First-principles data

compound & system & method & remark & result \\
\hline
amorphous SiO2 with a free OH density of 1.4 nm⁻² & etch step (*O)3Si(OH) + HCl(g) → (*O)3SiCl + H2O(g) (HCl replacing OH), Si center with Si-O distances of 1.62, 1.64, 1.64 and 1.66 Å before reaction, 1.62 Å bond cleaved, 1.45 nm² simulation cell & rev-vdW-DF2//r²SCAN+rVV10 & not checked against measurements; one patch of a glass that a learned potential made; one site of one small amorphous model; the surface is metastable, as it has a lower form & adsorption energy E_ads before reaction (negative = exothermic) -0.37 eV \\
(2×1) phase of Cl-covered Ge(001) & reaction SiH4(g) + Cl* → H* + SiH3Cl(g) (exchange with a surface group; the two bonds swap partners) at a surface Sn atom next to Ge, A = 2.56 nm² per surface cell & rev-vdW-DF2//r²SCAN+rVV10 & not checked against measurements & E_ads before reaction (negative = bound) -0.15 eV; E_rxn (separated products vs. separated reactants) -0.03 eV; energy of reaction from isolated reactants to adsorbed products, before any product desorbs -0.08 eV; energy required to desorb the gaseous product 0.04 eV \\
bare Cu(100) & etch step NF3(g) → F (on 2 Cu) + NF2 (on 3 Cu) (NF3 breaking its N-F bond), 1.01 nm² cell & rev-vdW-DF2//r²SCAN+rVV10 & not checked against measurements & E_ads before reaction (negative = bound) -0.11 eV; reaction energy from the separated reactants to the product -2.05 eV \\
β-Si3N4(0001) at a coverage of 6.0 F nm⁻² plus 6.0 NH nm⁻² & ligand transfer F* + HCl → Cl* + HF, which hands Cl to a top Si atom (originally bonded to 3 N and 1 F), surface area of 1.50 nm² per cell & ωB97M-V//r²SCAN+rVV10 & not checked against measurements & E_ads before reaction (negative = bound) -0.25 eV; reaction energy at infinite separation of both reactants and products 0.60 eV; energy of reaction from the isolated reactants to the adsorbed products, without desorption 0.38 eV; E_des(product) 0.22 eV \\
otherwise hydrogen-terminated Si(001) 2x1 surface with rebonded SB-type steps & reaction AsH2C(CH3)3(g) → AsHC(CH3)3* + H* (dissociative adsorption) at the two atoms of the upper terrace's last dimer (bare Si and bare Si), A = 4.73 nm² per surface cell & r²SCAN+rVV10 & not checked against measurements & E_ads before reaction (negative = bound) -1.18 eV; reaction energy relative to the separated reactants -2.59 eV \\
a-Ta2O5 with 4.7 OH/nm² & reaction O-H* + AlMe2(OiPr) → O-AlMe(OiPr)* + CH4 (first ligand exchange), A = 1.27 nm² per surface cell & ωB97M-V//r²SCAN+rVV10 & not checked against measurements; one patch of a glass that a learned potential made & E_ads before reaction (negative = bound) -2.61 eV; E_rxn (separated products vs. separated reactants) -3.39 eV; energy of reaction from isolated reactants to adsorbed products, before any product desorbs -3.68 eV; energy required to desorb the gaseous product 0.29 eV \\
a-InGaZnO4 with 6.9 OH/nm² & reaction O-Ga(NMe2)2* + H2O → O-Ga(NMe2)(OH)* + HNMe2 (co-reactant's ligand exchange; following O-H* + Ga(NMe2)3 → O-Ga(NMe2)2* + HNMe2; the grafted Ga is bonded to one O and one OH of the surface), A = 1.16 nm² per surface cell & RPBE//r²SCAN+rVV10 & not checked against measurements; one patch of a glass that a learned potential made & E_ads before reaction (negative = bound) -0.22 eV; E_rxn (separated products vs. separated reactants) -0.82 eV; energy of reaction from isolated reactants to adsorbed products, before any product desorbs -0.05 eV; energy required to desorb the gaseous product -0.77 eV \\
fluorinated anatase TiO2(001), with 4.7 terminal F per nm² & etch step HBr(g) → Br (on 1 Ti) + H (on 1 O) (HBr splitting its H-Br bond, starting over Ti and O), surface area of 1.28 nm² per cell & rev-vdW-DF2//r²SCAN+rVV10 & not checked against measurements & E_ads before reaction (negative = bound) -0.23 eV; reaction energy from the separated reactants to the product -0.62 eV \\